Calculated properties

HSE predicts that an O vacancy with added H near the interface of amorphous HfO2 on amorphous Al2O3 (0.9 Å into the amorphous Al2O3 from interface 1) (remark: one site in one model; this method missed its lab check) has an isotropic part of the 177Hf hyperfine tensor at the atom with the largest spin, charge state 0 of -86.2 MHz.